Calculated properties

compound  space group  system  theory  remark  result
La3NiGa5  P-62m  -  PET-OMat-S (machine-learned potential)  -  elastic tensor component C44 50.42 GPa; ν_VRH 0.316; isotropic aggregate V_P 3.761 km s⁻¹; polycrystalline shear wave velocity 1.952 km s⁻¹; θ_D from the mean sound velocity 230.9 K
AlTi4W5  P4/mmm, #123  -  HSE06  -  density of states within about 0.2 eV of the Fermi energy 0.798 states/eV per atom; elastic tensor component C12 136.2 GPa; elastic tensor component C44 42.42 GPa
Cd2GeSiN4  I-4, #82  -  PET-OMAD-S (machine-learned potential)  -  elastic tensor component C44 101.8 GPa; ν_VRH 0.310; isotropic aggregate V_P 6.420 km s⁻¹; polycrystalline shear wave velocity 3.369 km s⁻¹; θ_D from the mean sound velocity 485.2 K
YSc2SiC  P4/mmm, #123  -  PBEsol  -  ΔH_f -0.66 eV/atom
CrTaN2  Cm, #8  -  MACE-MPA-0 (machine-learned potential)  -  V/N 9.8 Å3/atom
Sc3RuIr2Ga3  P-62m, #189  -  PBEsol  -  ρ 9.467 g cm⁻³; mean distance to the closest neighbouring atom 2.654 Å; unit cell dimension a 7.301 Å; cell parameter along the c axis 3.151 Å; avg. NN distance at the Ir site (9 neighbors) 2.726 Å
Rb2LiCdF6  Fm-3m, #225  -1% (001) biaxial strain  optB88-vdW  -  V/N 15.1 Å3/atom
BaCdTiSe4  P2_1/m, #11  +2% (100) biaxial strain  PBEsol  -  directionally averaged hole effective mass (harmonic mean) 0.940 m0; E(ε) − E(0) 2.477 meV/atom; average in-plane stress (tensile positive) 0.721 GPa
Ca2VO4  Pbam, #55  NSP calculation  BLYP  doubtful: it includes the strain energy of another functional's geometry  ΔE with respect to the FM-initialized state 415.0 meV per V atom
FeB2 (iron diboride)  P6/mmm, #191  -  MACE-MPA-0 (machine-learned potential)  without LO-TO splitting  highest-frequency Γ mode without LO–TO splitting 913 cm^-1
In3Ga5As8  R3m, #160  12% unlike-species pairs, R3m ordering  HSE06  doubtful: it includes the strain energy of another functional's geometry  relative energy vs. the R3m ordering with 38% heteroatomic pairs -0.997 meV/atom
SrCaFeN2  C2/m, #12  -  PET-OMat-S (machine-learned potential)  not the ground state  bulk modulus B 46 GPa
IrIn2  Fddd, #70  +3% (001) biaxial strain  r2SCAN+SOC  -  density of states within about 0.4 eV of the Fermi energy 0.555 states/eV per atom
delafossite LaCuO2  -  +0.8% (10-10) biaxial strain  HSE06  -  theoretical band gap 3.87 eV
rock-salt tin(II) selenide  -  geometry optimized from Pmmn  LDA  doubtful: it includes the strain energy of another functional's geometry  E − E(Cmcm) -5.85 meV/atom
Bi2TlS4Cl  C2/m, #12  at 1.5 gigapascals  HSE06  -  theoretical smallest direct gap 2.129 eV
C28H16N2  C2/c, #15  at 3 gigapascals  PET-MAD-S 1.6+D3(BJ) (machine-learned potential)  without LO-TO splitting  highest-frequency Γ mode without LO–TO splitting 3239 cm^-1
La6MoO12  R-3  -  DD-r2SCANH  -  theoretical smallest direct gap 4.277 eV
MgTi3Co4  R-3m, #166  -  rVV10+SOC  -  net magnetization 0.26 μB/atom
BeHgGe2As4  P1, #1  -  SOGGA11  doubtful: it includes the strain energy of another functional's geometry  total-energy difference E − E(ordered I-42m) 8.064 meV/atom
B8P6SbAs  Amm2  -2.4% uniaxial strain along [001]  GFN1-xTB (tight binding)  -  theoretical band gap 1.36 eV
RuCo3Ni3  R3m  -  r²SCAN  -  ΔH_f 0.10 eV/atom
Pb2CdBr6  P-31m, #162  -1% strain applied along the [11-20] axis  r2SCAN+rVV10  -  theoretical band gap 3.18 eV
Ta2SnO6  C2/c  -4.5% biaxial strain in the (010) plane  PBEsol  -  theoretical smallest direct gap 1.957 eV
Pd2Ni  I4/mmm, #139  NSP calculation  PBEsol  -  density of states within about 0.4 eV of the Fermi energy 2.053 states/eV per atom; E − E(FM start) 95.09 meV per Ni atom
CrPt12Zn3  P4/mmm  -1.5% biaxial strain in the (001) plane, other dimensions held  r²SCAN  -  mean distance to the closest neighbouring atom 2.713 Å; smallest first-neighbour distance of zinc 2.713 Å; maximum distance from Zn to its first-shell neighbors 2.762 Å
Ba4AsTe2I  I4/mmm  -  HSE06  -  theoretical smallest direct gap 1.473 eV; directionally averaged hole effective mass (harmonic mean) 0.541 m0
L12 VRh3  -  -  TPSS  -  theoretical band gap 0.00 eV
MnAgCuAl  F-43m, #216  +2% (001) biaxial strain  HSE06  -  density of states within about 0.2 eV of the Fermi energy 0.259 states/eV per atom; spin polarization around the Fermi energy -21.32 %; maximum local spin moment 4.214 μB
CoAu3In3Sn  Pmm2, #25  magnetic ordering: ferromagnetic  optPBE-vdW  -  net magnetization 0.08 μB/atom
Ti2Nb2WRu3  P4/mmm, #123  -  PBEsol  -  theoretical band gap 0.00 eV
Na2CAs2  I4/mmm  -  WC  -  average electron effective mass 0.39 m0